Simulation summary

compound  space group  theory  remark  theoretical VBM–CBM gap [eV]
FrAuNpTe$_{3}$  Cmcm, no. 63  hybrid DFT (HSE06)  -  1.1
Co$_{2}$Ni  P$\bar{3}$m1, no. 164  hybrid DFT (HSE06)  -  0.0
Ce$_{3}$Nd$_{5}$N$_{8}$  R$\bar{3}$m, no. 166  hybrid DFT (HSE06)  4f levels left out  0.0
HgZn$_{2}$PuO$_{6}$  P1, no. 1  hybrid DFT (HSE06)  -  2.5